Simulation summary

Crystal  System  Functional  Remark  O 1s XPS binding energy referred to the vacuum level of the surface before adsorption and calibrated to a single measured peak [eV]  O 1s binding energy shift relative to the substrate peak [eV]
silanol-terminated SiO2 (α-cristobalite, (101) face) with 4.9 single ≡Si–OH sites per nm²  surface O atom (bonded to H, and to C of the adsorbate; accepting an H bond from O, donating an H bond to O; 1.3 Å above the adsorbate-free surface's top heavy atom) beside reacted COF2 (turned into CHF2O2 (with OH from the slab, on Si)), coverage 0.61 per nm²  PBEsol ΔSCF on r2SCAN+rVV10 geometries  its lab check passed, but had no case like this; other products may be lower  539.32  1.38